{"compound": "B₂CaHfO₆", "space_group": "R3̄", "method": "r2SCAN meta-GGA", "calculated lowest direct bandgap [eV]": 5.71}